tetragonal Cs2MgBr4 (I4/mmm, tetragonal) by PET-MAD-S 1.6 (machine-learned potential) → bulk modulus 17 GPa
Sc2CF2 MXene (P-3m1, trigonal) by PET-MAD-S 1.6+D3(BJ) (machine-learned potential) → bulk modulus 73 GPa
hexagonal Zr2Zn2GaAl (P-6m2, hexagonal) by PET-MAD-S 1.6 (machine-learned potential) → bulk modulus 104 GPa
Ta2NbVW2Mo2 (Cmcm) by PET-MAD-S 1.6 (machine-learned potential) → bulk modulus 179 GPa
Ti5C2N3 (Immm) by GGA-PBEsol → bulk modulus 288 GPa
orthorhombic Ca2BiSbSe4F2 (Imma, orthorhombic) by SevenNet-l3i5+D3(BJ) (machine-learned potential) → bulk modulus 58 GPa
Zn8SeTe7 (Pmm2) by r²SCAN → bulk modulus 51 GPa
monoclinic Ti2Si3C5 (Cm, monoclinic) by PET-OMat-S (machine-learned potential) → bulk modulus 181 GPa
PdNi2Sn4 (C2/m) by PET-OMat-S (machine-learned potential) → bulk modulus 93 GPa
orthorhombic InAlPSb (P222_1, orthorhombic) by PET-OMat-S (machine-learned potential) → bulk modulus 53 GPa
monoclinic TiSiGe (Pm, monoclinic) by PET-OMat-S (machine-learned potential) → bulk modulus 112 GPa
tetragonal Sc3Cu2Al (P4/mmm, tetragonal) by GGA-PBEsol → bulk modulus 92 GPa
InAl4P5 (Cm) by PET-OMAD-S+D3(BJ) (machine-learned potential) → bulk modulus 84 GPa
orthorhombic BaInP (Pnma, orthorhombic) by SevenNet-0 (machine-learned potential) → bulk modulus 34 GPa
rhombohedral NaTi2TaO6 (R-3, rhombohedral) by GGA-PBEsol → bulk modulus 122 GPa
hexagonal ZrTiPd6 (P6_3/mmc, hexagonal) by GGA-PBEsol → bulk modulus 201 GPa
monoclinic Co3CuAu4In4 (P2/m, monoclinic) by PET-OMat-S (machine-learned potential) → bulk modulus 92 GPa
tetragonal Ga2GeS (I-42d, tetragonal) by GGA-PBEsol → bulk modulus 64 GPa
orthorhombic Ti2TaP (Cmcm, orthorhombic) by MACE-MPA-0 (machine-learned potential) → bulk modulus 183 GPa
orthorhombic Ag2Cu7Al3 (Imm2, orthorhombic) by EAM (force field) → bulk modulus 107 GPa
tetragonal BeCdSn2P4 (I-4, tetragonal) by GGA-PBEsol → bulk modulus 71 GPa
YZnFeO6 (P312) by SevenNet-l3i5 (machine-learned potential) → bulk modulus 109 GPa
orthorhombic InPd4BiSb2 (Imm2, orthorhombic) by PET-MAD-S 1.6 (machine-learned potential) → bulk modulus 95 GPa
tetragonal Rh4PdGa5 (P4/mmm, tetragonal) by PET-OMat-S (machine-learned potential) → bulk modulus 164 GPa